Q: What does PBE give for the (1 1 1) face of CoCu3 [Pm-3m] (8.2 Å slab)?
A: The D(E) averaged from about 0.2 eV below to about 0.2 eV above E_F is 1.042 states/eV per atom, the spin polarization near the Fermi level is -55.94 % and the largest local spin magnetic moment μ_spin is 1.551 μB.